Computed values

crystal	space group	theory	refractive index at long wavelengths	electronic permittivity	refractive index at 589 nm	birefringence at long wavelengths	birefringence at 589 nm	onset of direct absorption at 1 per μm [eV]
C<sub>12</sub>H<sub>10</sub>Cl<sub>2</sub>NNaO<sub>5</sub>	P-1	r2SCAN+rVV10 shifted to the HSE06 gap	1.83	3.36	1.93	0.546	0.703	3.09
Y<sub>3</sub>Re<sub>2</sub>O<sub>10</sub>	C2/m	r2SCAN shifted to the HSE06 gap	2.53	6.38	2.83	0.445	1.963	1.47